formula; symmetry; functional; remark; energy of mixing from Na2LiInBr6 and Na2LiInCl6 in the R3 structure [meV/atom]
Na2LiInBrCl5; P1; hybrid DFT (HSE06); doubtful: it includes the strain energy of another functional's geometry; 1.780